Task: estimate the r2SCAN result for tetragonal GeP in I4mm.
Answer: electrons per atom (filled shells, Ge 4s) 1.5, band centre from the Fermi level (filled shells, Ge 4s) -8.57 eV, electrons per atom (filled shells, Ge 4p) 2.4, electrons per atom (filled shells, P 3p) 3.5 and band centre from the Fermi level (filled shells, P 3p) -4.17 eV

Q: What does r2SCAN give for aluminum selenide in Pnma?
A: The electrons per atom (filled shells, Al 3p) is 1.7, the electrons per atom (filled shells, Se 4p) is 4.6 and the band centre from the valence band top (filled shells, Se 4p) is -2.09 eV.